Computed values

According to r²SCAN+D3(BJ), TlGaSSe in P63mc (+2.4% biaxial strain in the (0001) plane) has an elastic strain energy of 7.976 meV atom⁻¹ and an average in-plane normal stress (+ tensile, − compressive) of 1.959 GPa.
According to DFT-r2SCAN, Y₃As₂Bi in P3̄m1, #164 (+1.6% biaxial strain parallel to (0001), zero out-of-plane strain) has a DOS within ~0.2 eV of EF of 0.144 states/eV per atom, an elastic strain energy of 6.980 meV atom⁻¹ and an average in-plane normal stress (+ tensile, − compressive) of 2.515 GPa.
According to DFT-HSE06, Sb2ScAlO6 in R3m (+2.25% shear strain between [1-100] and [0001]) has a computed bandgap of 4.35 eV.
At the DFT-PBEsol level, CaMgAgAuGa in C222₁, #20 shows an atomic volume of 20.9 A^3/atom.
At the DFT-r2SCAN level, Ta2W2Ti in P-1 shows an atomic volume of 16.8 A^3/atom.
According to DFT-HSE06, Ti₂N in P3̄m1, #164 (at the lattice parameters of Hf₂N) (remark: without LO-TO splitting) has a highest optical phonon frequency at Γ of 433 cm⁻¹.
According to DFT-PBEsol, In₄Te₃S in Pm, #6 has a mass per unit volume of 6.336 g cm⁻³, an average distance from each atom to its closest neighbor of 2.742 Å, a unit-cell parameter a of 4.650 Å, a b-axis lattice constant of 4.309 Å, a c-axis length of 11.44 Å and a β (conventional cell) of 91.39 deg.
At the QSGW level, Si₂CN₄ in Aea2, #41 (strained +2.25% in shear between [001] and [100]) shows a computed min. direct gap of 7.654 eV.